We ran r2SCAN+U on NiRuSbO6 [Cmmm] and found that its net magnetization is 0.00 μB/atom.

When intermetallic MnIr7 [Fm-3m] is calculated with r2SCAN, the net magnetization is 0.00 μB/atom.

When O4 Se1 Sn2 [Imm2] is calculated with r2SCAN+rVV10, the net magnetization is 0.00 μB/atom.

We ran r2SCAN on Ga1 O2 Si1 [P21/c] and found that its net magnetization is 0.00 μB/atom.

When the magnesium tin vanadium oxide MgSn2VO6 [R-3] is calculated with r2SCAN+U, the net magnetization is 0.00 μB/atom.

We ran r2SCAN+U on Cu1 F2 Fe1 O4 Ta1 [Pna21] and found that its net magnetization is 0.00 μB/atom.

When intermetallic YMgNi4 [F-43m] is calculated with r2SCAN (remark: the magnetic order is undecided), the net magnetization is 0.08 μB/atom.

We ran r2SCAN+rVV10 on MoF6·H2O [C2] and found that its net magnetization is 0.00 μB/atom.